With r2SCAN meta-GGA, we obtain for Ta₄W in I4/m an average volume of tantalum atoms by Bader partitioning of 17.1 Å^3 and an average volume of tungsten atoms by Bader partitioning of 19.7 Å^3.
Calculations on Ca₃GaN₃ in P2₁/c with r2SCAN meta-GGA yield an average volume of calcium atoms by Bader partitioning of 12.8 Å^3, an average volume of gallium atoms by Bader partitioning of 10.2 Å^3 and an average volume of nitrogen atoms by Bader partitioning of 18.4 Å^3.
Calculations on YAuSnS3 in Pnma with r2SCAN meta-GGA yield an average volume of yttrium atoms by Bader partitioning of 14.6 Å^3, an average volume of gold atoms by Bader partitioning of 26.0 Å^3, an average volume of tin atoms by Bader partitioning of 21.9 Å^3 and an average volume of sulfur atoms by Bader partitioning of 27.4 Å^3.
With r2SCAN meta-GGA, we obtain for Ba₃Pd₄Al₂ in C2/m an average volume of barium atoms by Bader partitioning of 28.8 Å^3, an average volume of palladium atoms by Bader partitioning of 28.9 Å^3 and an average volume of aluminum atoms by Bader partitioning of 15.4 Å^3.
Calculations on Ti₄AuSnN₂ in P6̄m2 with r2SCAN meta-GGA yield an average volume of titanium atoms by Bader partitioning of 9.7 Å^3, an average volume of gold atoms by Bader partitioning of 23.6 Å^3, an average volume of tin atoms by Bader partitioning of 24.4 Å^3 and an average volume of nitrogen atoms by Bader partitioning of 11.8 Å^3.
With r2SCAN meta-GGA, we obtain for Ba2DyBiO6 in Fm-3m an average volume of barium atoms by Bader partitioning of 23.8 Å^3, an average volume of dysprosium atoms by Bader partitioning of 12.7 Å^3, an average volume of bismuth atoms by Bader partitioning of 11.9 Å^3 and an average volume of oxygen atoms by Bader partitioning of 14.5 Å^3.
Calculations on TiCu₄Sn in F4̄3m with r2SCAN meta-GGA yield an average volume of titanium atoms by Bader partitioning of 11.6 Å^3, an average volume of copper atoms by Bader partitioning of 13.0 Å^3 and an average volume of tin atoms by Bader partitioning of 20.5 Å^3.
With r2SCAN+rVV10, we obtain for MgTi4Te8 in R-3m an average volume of magnesium atoms by Bader partitioning of 6.5 Å^3, an average volume of titanium atoms by Bader partitioning of 11.3 Å^3 and an average volume of tellurium atoms by Bader partitioning of 38.4 Å^3.
With r2SCAN meta-GGA, we obtain for CaIr3Si2 in P6/mmm an average volume of calcium atoms by Bader partitioning of 12.9 Å^3, an average volume of iridium atoms by Bader partitioning of 21.7 Å^3 and an average volume of silicon atoms by Bader partitioning of 9.9 Å^3.
With r2SCAN+rVV10, we obtain for SiAsSe3 in R-3 an average volume of arsenic atoms by Bader partitioning of 20.1 Å^3, an average volume of silicon atoms by Bader partitioning of 11.0 Å^3 and an average volume of selenium atoms by Bader partitioning of 32.6 Å^3.
With r2SCAN meta-GGA, we obtain for Zr₂Ru₃Sb₂ in R3m an average volume of zirconium atoms by Bader partitioning of 13.7 Å^3, an average volume of ruthenium atoms by Bader partitioning of 19.1 Å^3 and an average volume of antimony atoms by Bader partitioning of 22.0 Å^3.
With r2SCAN meta-GGA, we obtain for Dy3FeGaS7 in P63 an average volume of dysprosium atoms by Bader partitioning of 15.6 Å^3, an average volume of iron atoms by Bader partitioning of 10.5 Å^3, an average volume of gallium atoms by Bader partitioning of 11.4 Å^3 and an average volume of sulfur atoms by Bader partitioning of 25.2 Å^3.
Calculations on Fe₃Ni₃Pt₂ in Pmmm with r2SCAN meta-GGA yield an average volume of iron atoms by Bader partitioning of 10.3 Å^3, an average volume of nickel atoms by Bader partitioning of 11.0 Å^3 and an average volume of platinum atoms by Bader partitioning of 17.9 Å^3.
With r2SCAN meta-GGA, we obtain for V₄Rh₄Ir₅ in I4/m an average volume of vanadium atoms by Bader partitioning of 8.8 Å^3, an average volume of rhodium atoms by Bader partitioning of 15.2 Å^3 and an average volume of iridium atoms by Bader partitioning of 16.5 Å^3.
Calculations on La₅Sc₄Pt₄ in I4/m with r2SCAN meta-GGA yield an average volume of lanthanum atoms by Bader partitioning of 26.4 Å^3, an average volume of scandium atoms by Bader partitioning of 15.8 Å^3 and an average volume of platinum atoms by Bader partitioning of 35.1 Å^3.
Calculations on V₃WMo in C2/m with r2SCAN meta-GGA yield an average volume of vanadium atoms by Bader partitioning of 11.2 Å^3, an average volume of tungsten atoms by Bader partitioning of 19.4 Å^3 and an average volume of molybdenum atoms by Bader partitioning of 17.8 Å^3.